crystal, symmetry, system, method, remark, substitution energy [eV]
La3Ag2Al7, R-3m, "Cu_{Ag}, substitution level 1/8", DFT-PBEsol, -, 0.08
ZnIn3AsSe4, P1, "Cd_{In} (site 2 of 3), substitution level 1/12", vdW-DF-cx, doubtful: it includes the strain energy of another functional's geometry, 1.04
Mg6InAl, P4/mmm, "Cd_{Mg} (next to 4 In and 8 Mg), substitution level 1/24", BLYP, doubtful: it includes the strain energy of another functional's geometry, 0.02
Ba3SrNb2O9, P-3m1, "Rb_{Ba} (12-fold site), substitution level 1/9", DFT-PBEsol, -, 4.48
cubic dimagnesium silicide, -, "Sb_{Si}, substitution level 1/16", DFT-r2SCAN, doubtful, -0.50
HfZr3S7Se, P3m1, "Sc_{Zr} (site 1 of 3), substitution level 1/9", PET-OMat-S+D3(BJ) (machine-learned potential), -, 0.52
L12 TiPt3, Pm-3m, "Co substituting for Pt, 1 in 24", DFT-r2SCAN, -, 0.79
La2NiN2, I4/mmm, "C substituting for N, 1 in 10", r2SCAN+rVV10, -, 2.97
tantalum triselenide, P21/m, "Pt_{Ta} (site 2 of 2), substitution level 1/8", rev-vdW-DF2, doubtful: it includes the strain energy of another functional's geometry, 3.13
Rb2BaO2, C2/m, "La_{Ba}, substitution level 1/7", vdW-DF, doubtful: it includes the strain energy of another functional's geometry, -1.95
AuAl7, Fm-3m, "In substituting for Al (next to 12 Al), 1 in 56", vdW-DF2, -, 1.11
AlB2-type hafnium diboride, P6/mmm, "Rh_{Hf}, substitution level 1/8", DFT (LDA), doubtful: it includes the strain energy of another functional's geometry, 4.50
YScCS, R3m, "Zr_{Y}, substitution level 1/13", TM, doubtful: it includes the strain energy of another functional's geometry, -0.56
Si3As4, P-43m, "Sn_{As}, substitution level 1/16", DFT (LDA), doubtful: it includes the strain energy of another functional's geometry, 0.88
SrPtZn, P63/mmc, "In_{Zn}, substitution level 1/8", rSCAN, doubtful: it includes the strain energy of another functional's geometry, 0.13
TiWCo3Al3, P-4m2, "Hf_{W}, substitution level 1/4", rVV10, doubtful: it includes the strain energy of another functional's geometry, -1.09
Ca4PdAg, P4/mcc, "Pt substituting for Pd, 1 in 4", r2SCAN+rVV10, -, -0.76
GeSb2Te4, R3m, "Tl substituting for Ge, 1 in 4", DFT-HSE06, doubtful: it includes the strain energy of another functional's geometry, -0.02
HfPdCuGa, F-43m, "Mo_{Hf}, substitution level 1/8", r2SCAN+SOC, -, 2.27
MgCuO2, Cmme, "Au_{Cu}, substitution level 1/8", DFT-PBEsol, -, 2.16
iridium, I4/mmm, "Nb_{Ir}, substitution level 1/36", DFT-r2SCAN, -, -2.21
aluminium nitride, P42/mnm, "Ga_{Al}, substitution level 1/32", DFT-HSE06, -, 1.98
CaMnF6, P312, "Sr_{Ca}, substitution level 1/6", vdW-DF, doubtful: it includes the strain energy of another functional's geometry, -0.19
Cd2Zn3Te5, R3m, "As_{Te} (site 4 of 5), substitution level 1/20", DFT (LDA), doubtful: it includes the strain energy of another functional's geometry, 1.24